Calculated properties

| compound | case | method | remark | intrinsic-atomic-orbital (IAO) charge of S (ground state) [e] |
|---|---|---|---|---|
| 1L MoS2 covered by amorphous Al2O3 | added S atom (bonded to 1 S at 2.02 Å and 1 Al at 2.41 Å with an angle of 120°; 0.6 Å into the amorphous Al2O3 from the interface) at S on O's site (charge +2; 0.6 Å into the amorphous Al2O3 from the interface) in a stack | HSE06 on HSE06+D3(BJ) geometries | one small model of the interface; includes a wider rearrangement of the stack; atoms move off their sites | -0.21 |